Simulation summary

At the LDA level, an atomically thin sheet of ZrHfS2Te2 (Pm) (2-layer) (remark: doubtful) shows a vacuum work function of 5.14 eV.